DFT results

A Zn atom (bonded to 4 O; 3.09 Å from the defect) at an O vacancy holding one H (charge -1; as H on metal; the missing O was bonded to 2 Ga and 1 Zn; nearest metals Ga at 1.8 Å, Zn at 2.0 Å, Ga at 2.8 Å, Zn at 3.1 Å and Zn at 3.6 Å) in low-density non-crystalline InGaZnO₄ (mass density 5.24 g/cm³) was studied in r²SCAN (remark: such values missed their lab check; a learned potential made the glass; it may ionize in a larger cell; metals trap two of the electrons, and in HSE06 such forms are almost never as stable as charge +1), where its ⁶⁷Zn quadrupolar coupling constant C_Q equals 37.7 MHz and its asymmetry parameter of the nuclear quadrupole interaction equals 0.59.